[DFT-r2SCAN] LaNi4Al (Cmmm): DOS near EF (about ±0.2 eV) = 0.445 states/eV per atom
[DFT (LDA)] Nb5Te4 (I4/m, no. 87): DOS near EF (about ±0.2 eV) = 0.625 states/eV per atom
[TM] AlIn2N2P (P3m1, no. 156), +1.12% shear strain between [11-20] and [1-100]: DOS near EF (about ±0.2 eV) = 0.106 states/eV per atom
[DFT-r2SCAN] Hf2TiCrN4 (Pmm2, no. 25): DOS near EF (about ±0.2 eV) = 0.356 states/eV per atom, near-EF spin polarization = 0.64 %, largest single-site spin moment (m_max) = 2.740 μB
[DFT-r2SCAN] Ru3Ni2Cu (P4mm), -2.25% biaxial strain in the (001) plane: DOS near EF (about ±0.2 eV) = 1.162 states/eV per atom, E_strained − E_unstrained = 11.54 meV/atom, avg. in-plane stress (+ = tension) = -7.069 GPa
[DFT-HSE06] NiAuSb4 (P4/mmm, no. 123): DOS near EF (about ±0.2 eV) = 0.336 states/eV per atom
[DFT (LDA)] Zr2NbB6 (R-3m, no. 166), on the lattice of NbW2B6: DOS near EF (about ±0.2 eV) = 0.198 states/eV per atom
[DFT-PBEsol] Co2Pd3Ni2 (R3m): DOS near EF (about ±0.2 eV) = 1.223 states/eV per atom, near-EF spin polarization = -70.74 %, largest single-site spin moment (m_max) = 1.977 μB